{"compound": "ordered Cd0.8Zn0.2Se0.6S0.2Te0.2", "space_group": "C2, #5", "method": "HSE06", "calculated band gap [eV]": 1.36}
{"compound": "SrCaYAgSe4", "space_group": "P2/m, #10", "method": "HSE06", "calculated band gap [eV]": 1.87}